DFT results

- AlN, layered hexagonal, buckling suppressed by constraint, cation-site dopants Ca (33.3%) and Ta (16.7%), stress-free, one quasi-random Al24Ca16Ta8N48 cell: HSE06 on r2SCAN+rVV10 geometries (remark: not checked against measurements) VBM relative to wurtzite, aligned at the anions -0.33 eV, E_CBM − E_CBM(wurtzite), aligned at the anions -0.43 eV
- sphalerite-type AlN with Sc occupying 33.3% of the cation sublattice, stress-free, one quasi-random Al32Sc16N48 cell: HSE06 on r2SCAN+rVV10 geometries (remark: not checked against measurements) VBM relative to wurtzite, aligned at the anions -0.19 eV, E_CBM − E_CBM(wurtzite), aligned at the anions -0.51 eV
- B3-type Al0.67Sc0.33N:Si with cation-site occupancies of 12.5% Si and 4.17% compensating vacancies, stress-free, one quasi-random Al24Sc16Si6N48 cell: HSE06 on r2SCAN+rVV10 geometries (remark: not checked against measurements) VBM relative to wurtzite, aligned at the anions -0.12 eV, E_CBM − E_CBM(wurtzite), aligned at the anions -0.68 eV
- NaCl-type Ga0.75Sc0.25N with Lu substituting 12.5% of the cations, stress-free, one quasi-random Ga30Sc12Lu6N48 cell: HSE06 on r2SCAN+rVV10 geometries (remark: not checked against measurements) VBM relative to wurtzite, aligned at the anions 0.67 eV, E_CBM − E_CBM(wurtzite), aligned at the anions -0.12 eV
- layered hexagonal (held flat) GaN with As on 8.33% of the anion sites, stress-free, Ga48N44As4 cell: HSE06 on r2SCAN+rVV10 geometries (remark: not checked against measurements) VBM relative to wurtzite, aligned at the anions 0.17 eV, E_CBM − E_CBM(wurtzite), aligned at the anions -0.16 eV
- B3-type AlN:Si with cation-site occupancies of 18.8% Si and 6.25% compensating vacancies, stress-free, one quasi-random Al36Si9N48 cell: HSE06 on r2SCAN+rVV10 geometries (remark: not checked against measurements) VBM relative to wurtzite, aligned at the anions 0.15 eV, E_CBM − E_CBM(wurtzite), aligned at the anions -1.23 eV
- NaCl-type AlN with Yb substituting 8.33% of the cations, stress-free, one quasi-random Al44Yb4N48 cell: HSE06 on r2SCAN+rVV10 geometries (remark: not checked against measurements; 4f levels left out) VBM relative to wurtzite, aligned at the anions 0.86 eV, E_CBM − E_CBM(wurtzite), aligned at the anions 0.03 eV
- sphalerite-structure AlN:(B,Y) with 12.5 at.% B and 12.5 at.% Y relative to all cations, stress-free, one quasi-random Al36B6Y6N48 cell: HSE06 on r2SCAN+rVV10 geometries (remark: not checked against measurements) VBM relative to wurtzite, aligned at the anions 0.00 eV, E_CBM − E_CBM(wurtzite), aligned at the anions -0.46 eV
- layered hexagonal (held flat) GaN with compensating vacancies on 2.08% of the cation sites and compensating vacancies on 2.08% of the N sites, stress-free, Ga47N47 cell: HSE06 on r2SCAN+rVV10 geometries (remark: not checked against measurements) VBM relative to wurtzite, aligned at the anions -0.11 eV, E_CBM − E_CBM(wurtzite), aligned at the anions 0.06 eV
- zinc blende Al0.83Sc0.17N with Y on 16.7% of the cation sites, stress-free, one quasi-random Al32Sc8Y8N48 cell: HSE06 on r2SCAN+rVV10 geometries (remark: not checked against measurements) VBM relative to wurtzite, aligned at the anions -0.06 eV, E_CBM − E_CBM(wurtzite), aligned at the anions -0.50 eV
- cubic rocksalt (B1) Al0.67Sc0.33N with zinc and titanium substituting 4.17% and 4.17% of the cations, respectively, stress-free, one quasi-random Al28Sc16Ti2Zn2N48 cell: HSE06 on r2SCAN+rVV10 geometries (remark: not checked against measurements) VBM relative to wurtzite, aligned at the anions 0.84 eV, E_CBM − E_CBM(wurtzite), aligned at the anions -0.55 eV